First-principles data

crystal & space group & method & result \\
\hline
La$_{3}$In$_{2}$Ga$_{4}$ & #12 & r2SCAN meta-GGA & nearest neighbours (Ga–Ga) 2.46 Å; nearest neighbours (In–Ga) 2.63 Å; nearest neighbours (La–Ga) 3.27 Å \\
Ca$_{2}$ZnAl & #123 & r2SCAN meta-GGA & nearest neighbours (Ca–Zn) 3.15 Å; nearest neighbours (Ca–Al) 3.24 Å \\
Ba2IrZnN & P4/mmm & r2SCAN+rVV10 & nearest neighbours (Ir–N) 1.88 Å; nearest neighbours (Ba–N) 2.88 Å; nearest neighbours (Ba–Zn) 3.44 Å \\
Au$_{3}$In$_{2}$Bi & #63 & r2SCAN meta-GGA & nearest neighbours (Au–Au) 2.80 Å; nearest neighbours (Au–In) 2.83 Å; nearest neighbours (Au–Bi) 2.92 Å \\
CeMgSn & #62 & r2SCAN meta-GGA & nearest neighbours (Mg–Sn) 2.91 Å; nearest neighbours (Ce–Sn) 3.33 Å \\
ZrNbO$_{4}$ & #65 & r2SCAN meta-GGA & nearest neighbours (Nb–O) 2.04 Å; nearest neighbours (Zr–O) 2.10 Å \\
BaPt$_{2}$GaGe & #129 & r2SCAN meta-GGA & nearest neighbours (Pt–Ge) 2.56 Å; nearest neighbours (Pt–Ga) 2.60 Å; nearest neighbours (Ba–Pt) 3.42 Å \\
CsAtO$_{3}$ & #160 & r2SCAN meta-GGA & nearest neighbours (At–O) 1.94 Å; nearest neighbours (Cs–O) 3.19 Å \\
KBrO2F2 & Cmcm & r2SCAN meta-GGA & nearest neighbours (Br–O) 1.61 Å; nearest neighbours (Br–F) 1.99 Å; nearest neighbours (K–F) 2.61 Å \\
FeRhI$_{6}$ & #162 & r2SCAN+U+rVV10 & nearest neighbours (Rh–I) 2.69 Å; nearest neighbours (Fe–I) 2.77 Å \\
PtCu$_{3}$ & #139 & r2SCAN meta-GGA & nearest neighbours (Cu–Cu) 2.59 Å; nearest neighbours (Pt–Cu) 2.59 Å \\
Ti$_{3}$Cu$_{4}$Ge$_{4}$ & #71 & r2SCAN meta-GGA & nearest neighbours (Cu–Ge) 2.33 Å; nearest neighbours (Ti–Ge) 2.74 Å \\